We ran Boltzmann equation in the hybrid HSE06 on TlSc3N2 (P6_3/mmc) (temperature: 300) (remark: without scattering by electrons; metallic, and in good metals electrons carry most of the heat; the lattice part leaves out scattering by electrons, so may be too high) and found that its Tr(κph)/3 at 300 K at the HSE06 level is 16.19 W/m-K, its lowest directional lattice thermal conductivity at 300 K from the Boltzmann transport equation with HSE06 is 8.86 W/m-K and its anisotropy factor κ_lat(max)/κ_lat(min) at T = 300 K from the BTE with the HSE06 hybrid functional is 2.24.

We ran Meep, on r2SCAN on Zr4NbTe4 (I4/m) and found that its ER of the wire-grid polarizer (WGP) at 365 nm is 20.6 dB and its WGP transmission T (λ = 365 nm) is 66 %.

We ran DD-r2SCANH with spin-orbit coupling on La2MgPdO6 (P21/c) and found that its calculated band gap is 3.76 eV.

When chalcopyrite silver aluminum telluride is calculated with HSE06+D3, the calculated band gap is 2.31 eV. Experiment gives it a band gap of 2.27 eV (chalcopyrite, 300 K).

We ran an optimally tuned hybrid (PBE-based) on Sr(N3)2 (Fddd) and found that its SR exact-exchange weight from optimal tuning is 41.5 % and its spread of the WF selected for tuning is 2.45 Å².

When NaBaB12 (Fm-3m) is calculated with r2SCAN meta-GGA, the magnetic moment per atom is 0.00 μ_B/atom.

When Rh7Sn (Fm-3m) is calculated with the Boltzmann equation for a metal (on r2SCAN's electron-phonon coupling, with PBEsol's spin-orbit correction), the electron mean free path at 300 K is 5.8 nm, the ρph(300 K) is 11.18 micro-ohm cm, the r2SCAN resistivity of a square wire of width 8 nm at 300 K, including any spin-orbit correction is 19.4 micro-ohm cm, the electron transport relaxation time τtr at 300 K (Drude model, r2SCAN, incl. any SOC correction) is 10.6 fs, the ρ_max/ρ_min over directions (r2SCAN, SOC-corrected where applicable) is 1.00 and the r2SCAN electron-phonon resistivity at 300 K in the lowest-resistivity direction, including any SOC correction is 11.18 micro-ohm cm.

We ran r2SCAN meta-GGA on ReP3 (Pnma) and found that its atomic volume is 15.5 A^3/atom.

When Ca2TaMoO6 (101) (P2_1/m) is calculated with r2SCAN+U, the surface energy γ is 1.51 J m⁻².

We ran Boltzmann equation in r2SCAN on MgCr2Se4 (C2/m) (temperature: 300) (remark: without scattering by spins) and found that its orientationally averaged κ_lat at 300 K from r2SCAN is 6.15 W/m-K, its lowest directional κL at 300 K (r2SCAN, phonon BTE) is 2.92 W/m-K and its ratio of maximum to minimum directional lattice thermal conductivity at 300 K from the Boltzmann transport equation with the r2SCAN functional is 3.07.

We ran r2SCAN+U on Gd2MoO6 (I4_1/acd) (remark: without LO-TO splitting) and found that its highest optical phonon frequency at Γ is 916 cm^-1.

When MnInTeO6 (Pc) is calculated with Boltzmann equation in r2SCAN+U, the relative coherence contribution to the lattice thermal conductivity at 300 K (r2SCAN+U) is 5.3 % and the mean relative phonon linewidth at 300 K (r2SCAN+U) is 1.6 %.

We ran r2SCAN meta-GGA on CaMg2Ga2Sn2 (Immm) and found that its mass per unit volume is 4.64 g/cm³, its signed distance to the hull of all other phases (positive above) is 36 meV per atom, its cohesive energy is 2.88 eV per atom and its density of states at the Fermi level is 0.25 per eV per atom.

We ran HSE06 hybrid DFT on α-hafnium oxide phosphate (C2/m) and found that its calculated band gap is 6.78 eV.

We ran r2SCAN meta-GGA on NdAg8Zn4 (112) (I4/mmm) and found that its surface energy γ is 1.10 J m⁻².

When monoclinic Cu2SiS3 is calculated with r2SCANh, the high-frequency dielectric constant is 6.97, the lowest zone-center optical phonon frequency is 69 cm^-1 and the maximum phonon frequency ω_max at Γ (with NAC) is 599 cm^-1.